{"compound": "BaRuO₄", "space_group": "I4₁/a", "method": "r2SCAN meta-GGA", "remark": "not the ground state", "harmonic mean of the directional hole effective masses [m0]": 3.362, "max. atomic spin moment ms [μ_B]": 1.108}
{"compound": "C14 Laves phase URe₂", "system": "uniaxial strain ∥ [0001]: +3%", "method": "r2SCAN meta-GGA", "remark": "doubtful", "energy difference ΔE with respect to the unstrained lattice [meV/atom]": 8.054}
{"compound": "Rb₂SrZn₂S₄", "space_group": "C2/m", "system": "fixed Rb₂CaZn₂S₄ cell", "method": "HSE06 hybrid DFT", "theoretical minimum vertical band gap [eV]": 3.547}
{"compound": "Hf₂TaSe₆", "space_group": "R3̄", "method": "OFR2", "remark": "doubtful: it includes the strain energy of another functional's geometry", "enthalpy of formation [eV atom⁻¹]": -1.22}
{"compound": "La2Sc4Sb2S", "space_group": "Cm", "method": "r²SCAN+D3(BJ)", "average DOS within approximately ±0.2 eV of the Fermi level [states/eV per atom]": 0.858}
{"compound": "CBr₂S₄", "space_group": "Pna2₁", "method": "rMS-RPBEl", "remark": "doubtful: it includes the strain energy of another functional's geometry", "enthalpy of formation [eV atom⁻¹]": 0.22}
{"compound": "Pb2MgMoO6", "space_group": "C2/m", "method": "GGA-PBEsol", "atomic volume [Å3/atom]": 12.5}
{"compound": "Ca₃La₆BC₂Ga₃", "space_group": "C2/m", "method": "r2SCAN meta-GGA", "theoretical electronic band gap [eV]": 0.00}